Simulation summary

| Crystal | System | Method | Remark | Mean energy of the lowest majority-spin Ce f level in the conduction band (above the valence band edge) [eV] | Bottom of the lowest majority-spin Ce f level in the conduction band (above the valence band edge) [eV] | Top of the lowest majority-spin Ce f level in the conduction band (above the valence band edge) [eV] | Filling of the lowest majority-spin Ce f level in the conduction band [%] | Share on Ce of the lowest majority-spin Ce f level in the conduction band [%] |
|---|---|---|---|---|---|---|---|---|
| Zn2SnO4 (P4122):Ce_Zn 12.5%, 3.1×10²¹ cm⁻³ | r2SCAN cell dimensions of the dopant-free crystal, periodic neutral dopants on 4-coordinate sites with O ligands, spin-orbit effects excluded | LAK on r2SCAN geometries | not checked against measurements | 3.44 | 3.41 | 3.45 | 100 | 98 |